When Ge2SnSiC6 [Cm, no. 8] is calculated with LDA (remark: doubtful: it includes the strain energy of another functional's geometry), the mixing energy relative to GeSiC3 and GeSnC3 in the Imm2 structure is 1.040 meV per atom.